Computed values

DFT (r2SCAN) run on CaSmAlO4 (I4mm, no. 107) finished: κ_lat along the a axis at 300 K from the phonon Boltzmann equation in r2SCAN = 7.38 W m-1 K-1, κph(300 K) parallel to b from the Peierls–Boltzmann equation at the r²SCAN level = 7.38 W m-1 K-1, lattice thermal conductivity along [001] at 300 K obtained by solving the BTE with r2SCAN force constants = 5.93 W m-1 K-1, Λ50 at 300 K (phonon BTE, r2SCAN) = 22.6 nm, Tr(κL)/3 of the isotopically pure material at 300 K (BTE, r2SCAN functional) = 6.94 W m-1 K-1, four-phonon scattering rate of heat-carrying phonons normalized to their total rate at 300 K (Boltzmann equation, r2SCAN functional) = 10.1 %
Boltzmann equation in r2SCAN+rVV10, with Ca's mass set to 24.3 run on CaBeSn2As4 (I-4), temperature: 300, mass of: Ca, mass: 24.3 finished: Tr(κph)/3 at T = 300 K from the phonon Boltzmann equation at the r2SCAN level, with one atomic species assigned a different mass = 2.14 W m-1 K-1, lattice thermal conductivity along the most conductive direction at 300 K (BTE, r2SCAN, atomic mass of one element changed) = 2.31 W m-1 K-1, κ_lat along the lowest-conductivity axis (T = 300 K, BTE, r²SCAN, mass of one atomic species changed) = 1.79 W m-1 K-1, lattice thermal conductivity anisotropy κ_max/κ_min at 300 K with one element's mass changed (BTE, r2SCAN) = 1.29, mean phonon thermal conductivity of the isotopically pure crystal at 300 K from the Boltzmann transport equation in r2SCAN, with the mass of one element altered = 2.15 W m-1 K-1, mean phonon Γ/ω at 300 K (r2SCAN BTE, atomic mass of one species altered) = 1.77 %
DFT (r2SCAN) run on CaOs2Al10 (Cmcm, no. 63) finished: net transport spin polarization along the majority-spin direction = 0.00 %, lowest plasma frequency ωp along any direction = 1.97 eV, maximum directional plasma frequency ωp,max = 2.31 eV, ρ0λ = 35.6 10⁻¹⁶ Ω m², ρλ figure of merit along the optimum axis = 32.7 10⁻¹⁶ Ω m², product of bulk resistivity and mean free path along the least favourable axis = 41.5 10⁻¹⁶ Ω m²
r2SCAN+rVV10 run on beta-Sr2GeN2 finished: net transport spin polarization along the majority-spin direction = 0.00 %, r.m.s. velocity on the Fermi surface = 3.03 10⁵ m/s, lowest plasma frequency ωp along any direction = 0.28 eV, ρ0λ = 304.8 10⁻¹⁶ Ω m², ρλ figure of merit along the optimum axis = 154.7 10⁻¹⁶ Ω m², Drude plasma frequency for E ∥ a = 1.06 eV
r2SCAN+rVV10 run on Cu2ScTe3 (C2/m, no. 12) finished: bulk modulus K = 44 GPa
DFT (r2SCAN) run on BiSc2O2(102) surface (I4/mmm, no. 139) finished: γ_surf = 0.83 J m⁻²
DFT (r2SCAN) run on MgAl2Ge2 (P-3m1) finished: median-to-maximum ratio of the plasma frequencies along the three principal axes = 0.89, α_sol (flat surface) = 52 %, T_vis (daylight, 10 nm thick film) = 16 %, localised surface plasmon Q factor (−ε1/ε2) for 633 nm light = 0.00, R(633 nm) = 48 %, difference in reflectivity between polarization directions at a wavelength of 633 nm = 5 points
DFT (r2SCAN) run on TiGeO4 (Cmmm) finished: electronic contribution to the dielectric constant from r2SCAN = 5.38
r2SCAN+rVV10 run on InSbSe (Pm, no. 6) finished: largest principal value of the r2SCAN BTE lattice thermal conductivity tensor at 300 K = 7.03 W m-1 K-1
phonons at Γ and the response to a field (r2SCAN+rVV10) run on CaIn2P2 (P63/mmc, no. 194) finished: static dielectric constant εs (AMSET input) = 16.6, effective POP energy = 40 meV
DFT (r2SCAN) run on Sn2Te5 (C2/m, no. 12) finished: computed bandgap energy = 0.00 eV
DFT (r2SCAN) run on ScNi2Ge (Fm-3m) finished: magnetization M = 0.00 μB per atom
r2SCAN+D4 run on Hf3Te2 (I4/mmm, no. 139) finished: magnetization M = 0.00 μB per atom
r2SCAN+rVV10 run on Y5Bi4Se(310) surface (I4/m, no. 87) finished: WF = 3.57 eV
Boltzmann equation in the hybrid HSE06 run on Tb2Se3 (Pnma, no. 62) finished: relative weight of the Wigner coherence term in κ_lat at 300 K (BTE with the HSE06 hybrid functional) = 9.03 %, maximum-to-minimum directional phonon thermal conductivity ratio at 300 K from HSE06 = 1.55, phonon thermal conductivity κph at 300 K in the direction of poorest heat conduction, calculated with HSE06 = 1.80 W m-1 K-1, mode-averaged phonon linewidth normalized by frequency at 300 K with the HSE06 hybrid functional = 1.4 %, average lattice thermal conductivity at 300 K from the Boltzmann transport equation (HSE06) = 2.16 W m-1 K-1
r2SCAN+rVV10 run on CdSn2Sb2 (R-3m) finished: width of the hyperbolic energy window = 0.00 eV, C* (CIE L*C*h) = 1, CIE L* = 90, colour coordinate a* = 0.00, b* color value (+ yellow, − blue) = -1, minimum principal-axis plasma energy ħω_p,min = 5.50 eV
DFT (r2SCAN) run on SmNi2Ge2(116) surface (I4/mmm, no. 139), no spin finished: WF = 3.96 eV
DFT (r2SCAN) run on Ag2SiO3 (P212121, no. 19) finished: crystal density = 6.01 g/cm3, E_compound − E_competing phases = 13 meV/atom, cohesive energy = 4.73 eV/atom [experiment: density 6070 kg/m³ (orthorhombic)]
r2SCAN+U with the gap of HSE06, with independent particles run on Mn2V3O8 (P4332, no. 212) finished: k (film, λ = 193 nm) = 1.08, index of refraction of the film at 193 nm = 2.10
r2SCAN+rVV10 run on Ca7Tl2AlO2 (Amm2), (001) surface finished: γ_surf = 0.79 J m⁻²
DFT (r2SCAN) run on Mg2IrAl (F-43m), (110) surface finished: WF = 3.98 eV
DFT (r2SCAN) run on AgZn2InS4 (I-4), temperature: 300 finished: lattice thermal conductivity along [001] at 300 K obtained by solving the BTE with r2SCAN force constants = 3.26 W m-1 K-1
DFT (r2SCAN) run on wadeite-type Rb2ZrSi3O9 finished: magnetization M = 0.00 μB per atom
hybrid DFT (HSE06) run on K2CuF4 (Cmce, no. 64) finished: frequency of the highest optical mode at Γ calculated with the HSE06 hybrid functional, neglecting LO–TO splitting = 506 cm-1, HSE06 IIR of the most intense line = 269 km/mol per formula unit, summed intensity of all IR-active modes per unit volume with the HSE06 hybrid functional = 10.65 km/mol per Å³, HSE06 IR intensity ratio I_max/ΣI = 23 %, position of the strongest IR peak (HSE06) = 411 cm-1